DFT results

crystal & space group & system & method & remark & electron affinity [eV] \\
\hline
PdSeICl & #2 & 2D sheet, N = 2 layers & rev-vdW-DF2 & doubtful: the cells may differ in a second way, such as a distortion that only some of them made, so their differences needn't come from the stated change & 5.23 \\
BiSO3F & #11 & (100) face, 9.1 Å slab & HSE06 & - & 2.63 \\
InAl3P3Sb & R3m & (11-20) surface, 4.1 Å film & optPBE-vdW & - & 3.78 \\
Bi4S5Se & #12 & (010) face, 4.0 Å slab & PBEsol+D3 & - & 4.08 \\
Sr2Cu2ZnO2S2 & #139 & (100) face, 6.0 Å slab & r²SCAN & - & 3.10 \\
ScInN2 & #156 & (11-20) face, 7.1 Å slab & N12 & - & 3.08 \\
SrHOCl & #186 & (11-20) face, 8.2 Å slab & r²SCAN & - & 1.21 \\
YAgSnTe3 & #11 & (001) face, 9.4 Å slab & LDA & - & 4.44 \\
CaZnTeO5 & #15 & (010) face, 9.2 Å slab & BEEF-vdW & - & 4.67 \\
RbLiPbCl6 & #149 & (11-20) face, 9.9 Å slab & HSE06 & - & 6.00 \\
In5N2P3 & #8 & (010) face, 7.8 Å slab & HSE06 & - & 4.12 \\
BaCuBiSe3 & #11 & (010) face, 8.3 Å slab & N12 & - & 2.89 \\